First-principles data

CH3C(CH3)OH(a) → CH3C(CH3)O(a) + H(a) on the W(110) facet was studied in r²SCAN+rVV10//rev-vdW-DF2 (remark: not checked against measurements), where its reaction energy at infinite separation of the adsorbed species equals -1.52 eV.
Within RPBE//r²SCAN+rVV10, the reaction SiMe3(NMe2) → C5H14NSi* + H* (by C-H scission, on the surface's metal atoms; SiMe3(NMe2) = (dimethylamino)trimethylsilane) on (2×2) oxygen-covered Ru(0001) surface (¼ ML in threefold hcp sites) (1.01 nm² cell) (remark: not checked against measurements) is found to have a reaction energy to the adsorbed products, relative to the separated reactants of 0.86 eV.
the surface reaction HI(ads) → H(ads) + I(ads) on Mo(321) was studied in r²SCAN+rVV10//rev-vdW-DF2 (remark: not checked against measurements), where its reaction energy at infinite separation of the adsorbed species equals -2.75 eV.
Within r²SCAN+rVV10//rev-vdW-DF2, CH2N(a) → CH2(a) + N(a) on the Cu(111) facet (remark: not checked against measurements) is found to have a reaction energy at infinite separation of the adsorbed species of 1.70 eV.